formula  symmetry  theory  result  experimental value
rock-salt SrSe  Fm-3m  r²SCAN  formation energy -2.4 eV per atom  formation enthalpy -385.8 kJ/mol (298 K)
trigonal NaAlPH  P3m1, No. 156  HSE  calculated band gap 3.0 eV  -